DFT results

- reaction CoH(CO)3(g) → CoH(CO)2(g) + CO(g): r2SCAN-D4//ωB97X-D3(BJ) (remark: not checked against measurements; the double hybrid and the other functionals disagree) bond dissociation energy at 0 K 1.92 eV